O vacancy in the vicinity of the a-InGaZnO4/a-Al2O3 interface, 6.6 Å into the amorphous InGaZnO4 from interface 2, total charge +1, reaction: H in the O vacancy → the vacancy + H on a nearby anion
functional: r2SCAN meta-GGA
remark: one path at one site in one model; only H's modes are counted; not checked against measurements
zero-point correction to the forward barrier (with hydrogen): -0.074 eV
zero-point correction to the forward barrier (with deuterium): -0.053 eV
zero-point correction to the reverse barrier (with hydrogen): -0.200 eV
zero-point correction to the reverse barrier (with deuterium): -0.142 eV
zero-point correction to the reaction energy (with hydrogen): 0.126 eV
zero-point correction to the reaction energy (with deuterium): 0.089 eV

near-interface regular oxygen atom, a-SiO2 on a-InGaZnO4, 3.1 Å into the amorphous InGaZnO4 from interface 2, total charge +1, reaction: O-H → H on another O, sought towards the channel's middle
functional: r2SCAN meta-GGA
remark: one path at one site in one model; the reactants have a lower arrangement; only H's modes are counted; not checked against measurements
zero-point correction to the forward barrier (with hydrogen): -0.130 eV
zero-point correction to the forward barrier (with deuterium): -0.092 eV
zero-point correction to the reverse barrier (with hydrogen): -0.130 eV
zero-point correction to the reverse barrier (with deuterium): -0.092 eV
zero-point correction to the reaction energy (with hydrogen): -0.001 eV
zero-point correction to the reaction energy (with deuterium): -0.001 eV

near-interface regular oxygen atom, a-HfO2 on a-InGa3Zn2O8, 0.9 Å into the amorphous HfO2 from interface 2, total charge +1, reaction: O-H → H on another O, sought towards the channel's middle
functional: r2SCAN meta-GGA
remark: one path at one site in one model; the reactants have a lower arrangement; only H's modes are counted; not checked against measurements
zero-point correction to the forward barrier (with hydrogen): -0.139 eV
zero-point correction to the forward barrier (with deuterium): -0.098 eV
zero-point correction to the reverse barrier (with hydrogen): -0.145 eV
zero-point correction to the reverse barrier (with deuterium): -0.102 eV
zero-point correction to the reaction energy (with hydrogen): 0.006 eV
zero-point correction to the reaction energy (with deuterium): 0.004 eV

O vacancy in the vicinity of the a-InGa3Zn2O8/a-Al2O3 interface, 1.3 Å into the amorphous Al2O3 from interface 2, total charge +2, reaction: H in the O vacancy + H on a nearby anion → the vacancy + H2
functional: r2SCAN meta-GGA
remark: one path at one site in one model; the reactants have a lower arrangement; only H's modes are counted, with one too many at the saddle; not checked against measurements
zero-point correction to the forward barrier (with hydrogen): -0.093 eV
zero-point correction to the forward barrier (with deuterium): -0.066 eV
zero-point correction to the reverse barrier (with hydrogen): 0.022 eV
zero-point correction to the reverse barrier (with deuterium): 0.015 eV
zero-point correction to the reaction energy (with hydrogen): -0.115 eV
zero-point correction to the reaction energy (with deuterium): -0.081 eV

an O vacancy near the interface of SiO2 on Si0.75Ge0.25(001) strained to Si, 0.9 Å into the Si0.75Ge0.25 from interface 1, total charge +1, reaction: Si-H-Si → Si-Si + H on a nearby anion
functional: r2SCAN meta-GGA
remark: one path at one site in one model; only H's modes are counted; not checked against measurements
zero-point correction to the forward barrier (with hydrogen): -0.052 eV
zero-point correction to the forward barrier (with deuterium): -0.037 eV
zero-point correction to the reverse barrier (with hydrogen): -0.189 eV
zero-point correction to the reverse barrier (with deuterium): -0.133 eV
zero-point correction to the reaction energy (with hydrogen): 0.136 eV
zero-point correction to the reaction energy (with deuterium): 0.096 eV

V_N near the interfaces of Si3N4 on polar-terminated GaN, 1.4 Å into the GaN from interface 1, the Ga face, (0001), of GaN against Si3N4, total charge +2, reaction: H in the N vacancy → the vacancy + H on a nearby anion
functional: r2SCAN meta-GGA
remark: one path at one site in one model; only H's modes are counted; not checked against measurements
zero-point correction to the forward barrier (with hydrogen): 0.013 eV
zero-point correction to the forward barrier (with deuterium): 0.010 eV
zero-point correction to the reverse barrier (with hydrogen): -0.173 eV
zero-point correction to the reverse barrier (with deuterium): -0.122 eV
zero-point correction to the reaction energy (with hydrogen): 0.186 eV
zero-point correction to the reaction energy (with deuterium): 0.132 eV

near-interface N dangling bond back-bonded to two Si for Si3N4 on polar Al0.25Ga0.75N faces, 5.2 Å into the amorphous Si3N4 from interface 1, the metal face, (0001), of Al0.25Ga0.75N against Si3N4, total charge 0, reaction: N• + H2 → N-H + H
functional: r2SCAN meta-GGA
remark: one path at one site in one model; only H's modes are counted; not checked against measurements
zero-point correction to the forward barrier (with hydrogen): -0.102 eV
zero-point correction to the forward barrier (with deuterium): -0.072 eV
zero-point correction to the reverse barrier (with hydrogen): -0.084 eV
zero-point correction to the reverse barrier (with deuterium): -0.059 eV
zero-point correction to the reaction energy (with hydrogen): -0.019 eV
zero-point correction to the reaction energy (with deuterium): -0.013 eV

O vacancy in the vicinity of the a-SiO2/a-HfO2 interface, 5.4 Å into the amorphous SiO2 from interface 1, total charge +1, reaction: Si-H-Si → Si-Si + H on a nearby anion
functional: r2SCAN meta-GGA
remark: one path at one site in one model; only H's modes are counted; not checked against measurements
zero-point correction to the forward barrier (with hydrogen): -0.090 eV
zero-point correction to the forward barrier (with deuterium): -0.063 eV
zero-point correction to the reverse barrier (with hydrogen): -0.129 eV
zero-point correction to the reverse barrier (with deuterium): -0.091 eV
zero-point correction to the reaction energy (with hydrogen): 0.039 eV
zero-point correction to the reaction energy (with deuterium): 0.028 eV

a Ga dangling bond (backed by three N) near the interface of SiO2 on GaN(1-100), 0.7 Å into the GaN from interface 2, total charge 0, reaction: Ga• + H2 → Ga-H + H
functional: r2SCAN meta-GGA
remark: one path at one site in one model; a doubtful saddle; no saddle lies above both ends; the end was held apart, and is no minimum; only H's modes are counted; not checked against measurements
zero-point correction to the forward barrier (with hydrogen): -0.103 eV
zero-point correction to the forward barrier (with deuterium): -0.073 eV
zero-point correction to the reverse barrier (with hydrogen): 0.000 eV
zero-point correction to the reverse barrier (with deuterium): 0.000 eV
zero-point correction to the reaction energy (with hydrogen): -0.103 eV
zero-point correction to the reaction energy (with deuterium): -0.073 eV

a regular O atom near the interface of amorphous Al2O3 on amorphous In3GaZn2O8, 1.1 Å into the amorphous In3GaZn2O8 from interface 1, total charge +1, reaction: O-H → H on another O, sought towards the channel's middle
functional: r2SCAN meta-GGA
remark: one path at one site in one model; may include a change elsewhere in the stack; only H's modes are counted; not checked against measurements
zero-point correction to the forward barrier (with hydrogen): -0.131 eV
zero-point correction to the forward barrier (with deuterium): -0.092 eV
zero-point correction to the reverse barrier (with hydrogen): -0.132 eV
zero-point correction to the reverse barrier (with deuterium): -0.094 eV
zero-point correction to the reaction energy (with hydrogen): 0.002 eV
zero-point correction to the reaction energy (with deuterium): 0.001 eV

oxygen vacancy near the SiO2/Si(001) interface, 1.3 Å into the amorphous SiO2 from interface 1, total charge +1, reaction: Si-H-Si → Si-Si + H on a nearby anion
functional: r2SCAN meta-GGA
remark: one path at one site in one model; the products have a lower arrangement; only H's modes are counted; not checked against measurements
zero-point correction to the forward barrier (with hydrogen): -0.079 eV
zero-point correction to the forward barrier (with deuterium): -0.056 eV
zero-point correction to the reverse barrier (with hydrogen): -0.158 eV
zero-point correction to the reverse barrier (with deuterium): -0.112 eV
zero-point correction to the reaction energy (with hydrogen): 0.080 eV
zero-point correction to the reaction energy (with deuterium): 0.056 eV

N DB with two Si back bonds near the Si2N2O/(001) Si interface, 0.9 Å into the amorphous Si2N2O from interface 1, total charge 0, reaction: N-H → bare N + H in a nearby bond
functional: r2SCAN meta-GGA
remark: one path at one site in one model; the bonds that change differ from those named; only H's modes are counted; not checked against measurements
zero-point correction to the forward barrier (with hydrogen): -0.148 eV
zero-point correction to the forward barrier (with deuterium): -0.105 eV
zero-point correction to the reverse barrier (with hydrogen): -0.068 eV
zero-point correction to the reverse barrier (with deuterium): -0.048 eV
zero-point correction to the reaction energy (with hydrogen): -0.080 eV
zero-point correction to the reaction energy (with deuterium): -0.056 eV

dangling bond on a Ga atom back-bonded to two As and one O, near the interface between Al2O3 and GaAs(001) terminated by Ga, 0.8 Å into the GaAs from interface 1, the upper cation-terminated (001) face of GaAs against Al2O3, total charge 0, reaction: Ga• + HF → Ga-F + H
functional: r2SCAN meta-GGA
remark: one path at one site in one model; the released atom ends up bonded, not free; the start is hardly a minimum; only H's modes are counted, with one too many at the saddle; not checked against measurements
zero-point correction to the forward barrier (with hydrogen): -0.020 eV
zero-point correction to the forward barrier (with deuterium): -0.014 eV
zero-point correction to the reverse barrier (with hydrogen): -0.068 eV
zero-point correction to the reverse barrier (with deuterium): -0.048 eV
zero-point correction to the reaction energy (with hydrogen): 0.048 eV
zero-point correction to the reaction energy (with deuterium): 0.034 eV

N DB with two Si back bonds near the Si3N4/(001) Si interface, 1.6 Å into the amorphous Si3N4 from interface 2, total charge 0, reaction: N-H → bare N + H in a nearby bond
functional: r2SCAN meta-GGA
remark: one path at one site in one model; only H's modes are counted, with one too many at the saddle; not checked against measurements
zero-point correction to the forward barrier (with hydrogen): -0.167 eV
zero-point correction to the forward barrier (with deuterium): -0.118 eV
zero-point correction to the reverse barrier (with hydrogen): -0.080 eV
zero-point correction to the reverse barrier (with deuterium): -0.057 eV
zero-point correction to the reaction energy (with hydrogen): -0.087 eV
zero-point correction to the reaction energy (with deuterium): -0.062 eV

Si dangling bond with two Si and one O back bonds near the interface of Si(001) with a HfO2/SiO2 stack, 0.5 Å into the Si from interface 4, the lower (001) face of Si against SiO2, total charge 0, reaction: Si-H + H′2 → Si-H′ + HH′
functional: r2SCAN meta-GGA
remark: one path at one site in one model; the reactants have a lower arrangement; only H's modes are counted; the same calculation in HSE06 missed its lab check
zero-point correction to the forward barrier (with hydrogen): -0.054 eV
zero-point correction to the forward barrier (with deuterium): -0.038 eV
zero-point correction to the reverse barrier (with hydrogen): -0.028 eV
zero-point correction to the reverse barrier (with deuterium): -0.020 eV
zero-point correction to the reaction energy (with hydrogen): -0.025 eV
zero-point correction to the reaction energy (with deuterium): -0.018 eV

an O vacancy near the interface of amorphous HfO2 on amorphous In2O3, 1.0 Å into the amorphous HfO2 from interface 1, total charge +1, reaction: H in the O vacancy → the vacancy + H on a nearby anion
functional: r2SCAN meta-GGA
remark: one path at one site in one model; only H's modes are counted; not checked against measurements
zero-point correction to the forward barrier (with hydrogen): -0.049 eV
zero-point correction to the forward barrier (with deuterium): -0.034 eV
zero-point correction to the reverse barrier (with hydrogen): -0.192 eV
zero-point correction to the reverse barrier (with deuterium): -0.136 eV
zero-point correction to the reaction energy (with hydrogen): 0.143 eV
zero-point correction to the reaction energy (with deuterium): 0.102 eV

Ge3≡Ge• dangling bond near the GeO2/Ge(001) interface, 1.5 Å into the Ge from interface 2, total charge 0, reaction: Ge-H → bare Ge + H on a nearby anion
functional: r2SCAN meta-GGA
remark: one path at one site in one model; only H's modes are counted; not checked against measurements
zero-point correction to the forward barrier (with hydrogen): -0.077 eV
zero-point correction to the forward barrier (with deuterium): -0.054 eV
zero-point correction to the reverse barrier (with hydrogen): -0.149 eV
zero-point correction to the reverse barrier (with deuterium): -0.105 eV
zero-point correction to the reaction energy (with hydrogen): 0.072 eV
zero-point correction to the reaction energy (with deuterium): 0.051 eV

O vacancy in the interfacial region between an amorphous Al2O3 film and the ZnO(11-20) substrate, 3.8 Å into the ZnO from interface 1, total charge +1, reaction: H in the O vacancy → the vacancy + H on a nearby anion
functional: r2SCAN meta-GGA
remark: one path at one site in one model; the products have a lower arrangement; only H's modes are counted; not checked against measurements
zero-point correction to the forward barrier (with hydrogen): -0.021 eV
zero-point correction to the forward barrier (with deuterium): -0.015 eV
zero-point correction to the reverse barrier (with hydrogen): -0.184 eV
zero-point correction to the reverse barrier (with deuterium): -0.130 eV
zero-point correction to the reaction energy (with hydrogen): 0.163 eV
zero-point correction to the reaction energy (with deuterium): 0.116 eV

normal Zr-O bond near the interface of a-ZrO2 on a-SiO2, 2.1 Å into the amorphous ZrO2 from interface 1, total charge 0, reaction: Zr-O + H2 → Zr-H + H-O
functional: r2SCAN meta-GGA
remark: one path at one site in one model; only H's modes are counted; not checked against measurements
zero-point correction to the forward barrier (with hydrogen): 0.092 eV
zero-point correction to the forward barrier (with deuterium): 0.065 eV
zero-point correction to the reverse barrier (with hydrogen): -0.114 eV
zero-point correction to the reverse barrier (with deuterium): -0.081 eV
zero-point correction to the reaction energy (with hydrogen): 0.206 eV
zero-point correction to the reaction energy (with deuterium): 0.146 eV

In dangling bond with two As and one O back bonds near the interface between HfO2 and In-terminated InAs(001), 0.3 Å into the InAs from interface 1, the upper cation-terminated (001) face of InAs against HfO2, total charge 0, reaction: In• + H2O → In-OH + H
functional: r2SCAN meta-GGA
remark: one path at one site in one model; the released atom ends up bonded, not free; an end point may not be fully relaxed; more than one step, with one saddle converged; only H's modes are counted; not checked against measurements
zero-point correction to the forward barrier (with hydrogen): -0.201 eV
zero-point correction to the forward barrier (with deuterium): -0.142 eV
zero-point correction to the reverse barrier (with hydrogen): -0.072 eV
zero-point correction to the reverse barrier (with deuterium): -0.051 eV
zero-point correction to the reaction energy (with hydrogen): -0.129 eV
zero-point correction to the reaction energy (with deuterium): -0.091 eV

an N dangling bond (backed by three Ga) near the interface of Al2O3 on GaN(0001), 1.0 Å into the GaN from interface 2, the N face, (000-1), of GaN against Al2O3, total charge 0, reaction: N• + H2 → N-H + H
functional: r2SCAN meta-GGA
remark: one path at one site in one model; the start is hardly a minimum; only H's modes are counted; not checked against measurements
zero-point correction to the forward barrier (with hydrogen): -0.023 eV
zero-point correction to the forward barrier (with deuterium): -0.016 eV
zero-point correction to the reverse barrier (with hydrogen): -0.010 eV
zero-point correction to the reverse barrier (with deuterium): -0.007 eV
zero-point correction to the reaction energy (with hydrogen): -0.013 eV
zero-point correction to the reaction energy (with deuterium): -0.009 eV

regular Si–Si pair bond in the near-interface region of Si4O5N2 on Si(001), 0.1 Å into the amorphous Si4O5N2 from interface 2, total charge +1, reaction: Si-H-Si → Si-Si + H on a nearby anion
functional: r2SCAN meta-GGA
remark: one path at one site in one model; an end point may not be fully relaxed; more than one step, with one saddle converged; the path dips below its start; the products have a lower arrangement; only H's modes are counted; not checked against measurements
zero-point correction to the forward barrier (with hydrogen): -0.142 eV
zero-point correction to the forward barrier (with deuterium): -0.100 eV
zero-point correction to the reverse barrier (with hydrogen): -0.185 eV
zero-point correction to the reverse barrier (with deuterium): -0.131 eV
zero-point correction to the reaction energy (with hydrogen): 0.043 eV
zero-point correction to the reaction energy (with deuterium): 0.030 eV

S vacancy near the interface of an amorphous SiO2 layer on a MoS2 monolayer, 1.5 Å into the monolayer MoS2 from interface 1, total charge 0, reaction: the S vacancy + H2 → 2 H on its cations
functional: r2SCAN+rVV10
remark: one path at one site in one model; a lower spin state wasn't relaxed; only H's modes are counted; not checked against measurements
zero-point correction to the forward barrier (with hydrogen): 0.054 eV
zero-point correction to the forward barrier (with deuterium): 0.038 eV
zero-point correction to the reverse barrier (with hydrogen): -0.017 eV
zero-point correction to the reverse barrier (with deuterium): -0.012 eV
zero-point correction to the reaction energy (with hydrogen): 0.071 eV
zero-point correction to the reaction energy (with deuterium): 0.050 eV

C DB backed by three Si atoms near the 4H-SiC(11-20)/SiO2 interface, 0.8 Å into the 4H-SiC from interface 1, total charge 0, reaction: C• + H2 → C-H + H
functional: r2SCAN meta-GGA
remark: one path at one site in one model; only H's modes are counted; the same calculation in HSE06 missed its lab check
zero-point correction to the forward barrier (with hydrogen): -0.116 eV
zero-point correction to the forward barrier (with deuterium): -0.082 eV
zero-point correction to the reverse barrier (with hydrogen): -0.066 eV
zero-point correction to the reverse barrier (with deuterium): -0.047 eV
zero-point correction to the reaction energy (with hydrogen): -0.051 eV
zero-point correction to the reaction energy (with deuterium): -0.036 eV